First-principles data

Cu8Ru [I4/mmm, tetragonal], at 6 GPa / PBEsol / lowest optical phonon at the zone centre (negative if imaginary): 151.6 cm⁻¹
Al3PdCo2 [P4/mmm, tetragonal] / r2SCAN / formation energy: -0.6 eV per atom
IrPS [P213] / r2SCAN (remark: without LO-TO splitting) / highest zone-center phonon frequency: 473 cm⁻¹
AgNaS [P4/nmm, tetragonal] / r2SCAN / formation energy: -0.7 eV per atom
dipotassium tungstate [Fd-3m, cubic] / M08-SO / calculated band gap: 8.9 eV
Ta2V4C3N3 [P3m1], on the lattice of Ta2Nb4C3N3 / r2SCAN / density of states within about 0.4 eV of the Fermi level: 0.597 states/eV per atom
Sn2HgSe2Te [P3m1, trigonal], in the unit cell of PbSn2Se2Te / BEEF-vdW (remark: doubtful: a control may not isolate what it is meant to, or may not be quite as described) / calculated band gap: 0.3 eV
MgZnTe2 [P-4m2], +1.2% uniaxial strain along [001] / LDA / energy relative to the unstrained cell: 0.438 meV/atom / uniaxial stress, positive in tension: 0.411 GPa
Ti2Hf2O [P-3m1, trigonal] / HSEsol / lowest optical phonon at the zone centre (negative if imaginary): 80.88 cm⁻¹
AlPtTa [F-43m, cubic] / M06-2X / calculated smallest direct gap: 3.634 eV
ZrGa2ZnN4 [I-4, tetragonal] / SevenNet-0+D3(BJ) (machine-learned potential) (remark: without LO-TO splitting) / highest zone-center phonon frequency: 665 cm⁻¹
ferroelectric lithium niobate [R3c, rhombohedral], at 12 GPa / r2SCAN / lattice constant a: 4.984 Å / lattice constant c: 13.55 Å / density: 5.053 g/cm³ / mean distance to the nearest neighbour: 1.885 Å / shortest distance from Li to its first shell of neighbours: 1.941 Å / longest distance from Li to its first shell of neighbours: 2.151 Å [measured: LiNbO3 (R3c) at ambient pressure: a = 5.147, c = 13.856 Å (hexagonal axes), density = 4700 kg/m³ (single crystal, trigonal 3m)]
VZrTaN3 [P3, trigonal] / HISS+SOC / calculated band gap: 0.0 eV
Cu2AgPTe4 [I-42m, tetragonal] / r2SCAN / lowest optical phonon at the zone centre (negative if imaginary): 32.03 cm⁻¹ / mean lattice thermal conductivity at 300 K: 2.415 W/(m K) / lattice thermal conductivity across the c axis at 300 K: 2.510 W/(m K) / lattice thermal conductivity along the c axis at 300 K: 2.225 W/(m K) / mean lattice thermal conductivity at 300 K with a single isotope of each element: 2.429 W/(m K)
gallium antimonide [R-3m, rhombohedral] / r2SCAN / formation energy: -0.2 eV per atom [measured: GaSb (F-43m): formation enthalpy = -0.217 eV/atom (298 K)]
F [R-3m], at 1 GPa / rVV10 (remark: without LO-TO splitting) / highest zone-center phonon frequency: 899 cm⁻¹
Tl2PdBr6 [Fm-3m, cubic] / B1WC / calculated band gap: 1.4 eV
Al2GaScN4 [P-42m, tetragonal] / HSE06+BSE / refractive index at 589 nm with excitons: 2.435
PtAgNaBr6 [P312, trigonal] / SevenNet-0 (machine-learned potential) / bulk modulus: 17 GPa
Hf2CAs [R3m, rhombohedral] / TPSS / density of states within about 0.2 eV of the Fermi level: 0.592 states/eV per atom / mean Fermi velocity: 4.054 10⁵ m/s
MgZn5Se6 [P3m1] / GLLB-SC / hole mass (harmonic mean over directions): 0.374 m_e
Sc3YC2 [R-3m, rhombohedral] / r2SCAN / density: 3.589 g/cm³ / mean distance to the nearest neighbour: 2.317 Å / lattice constant a: 6.814 Å / lattice constant c: 17.11 Å / mean distance from Y to its 3 nearest neighbours: 2.452 Å / mean distance from Sc to its 3 nearest neighbours: 2.298 Å
Hg2Cd3Se2Te3 [R3m, rhombohedral] / Stillinger-Weber (force field) / lowest optical phonon at the zone centre (negative if imaginary): 26.66 cm⁻¹
CuGePS [R3m, rhombohedral] / PET-OMAD-S (machine-learned potential) (remark: without LO-TO splitting) / highest zone-center phonon frequency: 398 cm⁻¹